Simulation summary

monoclinic cadmium dihydroxide by DFT (r2SCAN) → avg. Bader charge (Cd) 1.34 e, avg. Bader charge (O) -1.24 e, avg. Bader charge (H) 0.57 e
InMgAgF6 (P42nm) by GW (G0W0 from r²SCAN) → theoretical minimum direct energy gap 5.56 eV, renormalisation factor Z at the valence-band maximum 0.80, quasiparticle weight at the conduction band minimum 0.87, theoretical SOC-corrected band gap 5.24 eV, theoretical smallest direct gap including spin–orbit coupling (SOC) 5.49 eV
ZrRb2Se3 (Cmcm) by r²SCAN+rVV10 shifted to the HSE06 gap → static index of refraction (electronic only) 2.23, ε_∞ 4.96, RI at 589 nm 2.66, zero-frequency electronic birefringence Δn(0) 0.220, birefringence at 589 nm 0.991, direct absorption edge (α = 1 μm⁻¹) 2.08 eV
Zr3PbO4F6 (Fm-3m) by DFT (r2SCAN) → VB1–VB2 splitting 1.72 eV
TaRuGe (Ima2), 99Ru Mössbauer spectrum by DFT (r2SCAN) → average isomer shift relative to Ru metal -0.34 mm/s
Ir3Ru2 (P21/m) by DFT (r2SCAN) → N(E_F) with SOC 0.98 per eV per atom, cohesive energy including spin-orbit coupling 6.30 eV atom⁻¹
tritin tetraoxide (P42/mbc) by r²SCAN shifted to the HSE06 gap → static index of refraction (electronic only) 2.23, ε_∞ 4.97, RI at 589 nm 2.40, zero-frequency electronic birefringence Δn(0) 0.048, birefringence at 589 nm 0.034, direct absorption edge (α = 1 μm⁻¹) 2.46 eV
Ni2Mg3Y2 (Cmmm) by DFT (r2SCAN) → avg. Bader charge (Y) 1.48 e, avg. Bader charge (Mg) 0.14 e, avg. Bader charge (Ni) -1.68 e
Y2RhAuAl4 (Amm2) by DFT (r2SCAN) → avg. Bader charge (Y) 1.64 e, avg. Bader charge (Rh) -3.60 e, avg. Bader charge (Au) -3.41 e, avg. Bader charge (Al) 0.93 e
Sr2CuAgP2 (P-6m2) by DFT (r2SCAN) → shortest Ag–P distance 2.47 Å, shortest Cu–P distance 2.47 Å, shortest Sr–P distance 3.22 Å
K7O2I2Br (I4/mmm) by r²SCAN+rVV10 → electron effective mass in the ab plane 0.38 m0, m_e*[001] 0.42 m0
LaBa3 (P-6m2) by DFT (r2SCAN) → number of electrons per f.u. not assigned to any atom 0.02